Calculated properties

## Nb12O29(SeO4) in C2
r2SCAN results
average net Bader charge per Nb atom: 2.91 e
average net Bader charge per Se atom: 3.04 e
average net Bader charge per O atom: -1.15 e